Calculated properties

crystal, space group, theory, result
PbS8SrW2, I-4, HSE06, electron effective mass 1.44 m_e
C4Nb2SiZr, P3m1, r²SCAN, cell volume per atom 13.8 Å³/atom
Ir4MgZnAl2, I4/mmm, MS1, ΔEf -0.63 eV per atom
S3Se2TeTi3, P3m1, PBEsol+DMFT, largest long-lived d-shell local moment in the paramagnetic state 0.087 Bohr magnetons; largest instantaneous d-electron local moment 1.517 Bohr magnetons; m*/m_band 1.084